| formula | symmetry | system | method | remark | result |
|---|---|---|---|---|---|
| ZnMgO$_2$ | R-3m, no. 166 | under uniaxial strain of -0.5% in the [11-20] direction | rigid-ion Morse (force field) | - | lowest optical phonon at the zone centre (negative if imaginary) 122.9 cm⁻¹ |
| Mo$_2$S$_3$Se | P3m1, no. 156 | P = 1.5 GPa | GFN1-xTB (tight binding) | doubtful: it relaxed to a cell whose proportions differ from the given one's by over 8% | volume 18 Å³ per atom |
| Ti$_2$PbBaO$_6$ | P4/mmm, no. 123 | - | PBE | - | calculated band gap 1.9 eV |
| Zr2CaBaO6 | Amm2 | - | PBE | doubtful: it includes the strain energy of another functional's geometry | formation energy -3.3 eV per atom |
| Sn$_2$Ge$_5$Si | P3m1, no. 156 | under uniaxial strain of +2.25% in the [0001] direction | PBEsol | - | lattice constant a 4.131 Å; lattice constant c 13.89 Å; density 5.083 g/cm³; mean distance to the nearest neighbour 2.505 Å; shortest distance from Ge to its first shell of neighbours 2.449 Å; longest distance from Ge to its first shell of neighbours 2.698 Å |
| Ge$_2$SiN$_4$ | P2$_1$/m, no. 11 | -0.75% (001) biaxial strain | SevenNet-l3i5 (machine-learned potential) | - | volume 12 Å³ per atom |
| TlCr$_2$ | I4/mmm, no. 139 | - | optB88-vdW | - | calculated band gap 0.0 eV |
| Al$_4$CuNiW$_2$ | P4/mmm, no. 123 | +1.6% (001) biaxial strain | PET-OMat-S (machine-learned potential) | - | energy relative to the unstrained cell 6.165 meV/atom; mean in-plane stress, positive in tension 3.691 GPa |
| B2 MoW | - | under uniaxial strain of -3% in the [111] direction | PET-OMAD-S (machine-learned potential) | - | energy relative to the unstrained cell 13.13 meV/atom; uniaxial stress, positive in tension -9.551 GPa |
| layered Li2MnO3 | C2/m | -3% biaxial strain in the (001) plane | vdW-DF | doubtful | hole mass (harmonic mean over directions) 3.436 m_e |
| Co2PdSi6 | P-3m1 | - | PBEsol | doubtful: it includes the strain energy of another functional's geometry | formation energy -0.5 eV per atom |
| Cd2Zn6S5Se3 | P3m1 | +1.5% biaxial strain in the (11-20) plane, other dimensions held | PBE | - | mean electron effective mass 0.12 electron masses |